{"formula": "TaN (tantalum mononitride)", "sg": "P-6m2", "case": "brittle cleavage along a (10-10) sheet of Cr solutes occupying Ta lattice sites, WC-type, Cr at 2.95 atoms/nm² (1 per 4 primitive cells of the plane), neutral cell, cleavage between planes 1.70 Å apart, N outermost on one fracture face and Ta on the other", "xc": "r²SCAN", "remark": "not checked against measurements; r2SCAN probably overstates the clean faces' magnetism; the clean faces are a reconstruction, which may need heat to form", "segregation energy per Cr atom from the bulk to the relaxed fracture surface (negative for an embrittler) [eV]": -0.42, "relaxed (W_sep − W_sep,pure)/W_sep,pure [%]": -4.8, "ideal work of separation to form two relaxed surfaces [J/m²]": 3.97}